First-principles data

amorphous HfO2 with 6.7 OH per nm², surface O atom (bonded to Hf, and to Al of the adsorbate; 1.3 Å below the adsorbate-free surface's top heavy atom) beside the adsorbed product of the step O-H* + AlCl3 → O-AlCl2* + HCl, coverage 0.84 per nm² by r²SCAN+rVV10 (remark: one small patch, and a learned potential made the glass; the product may have lower forms) → bond length O-Hf 1.94 Å, bond length O-Al (to the adsorbate) 1.70 Å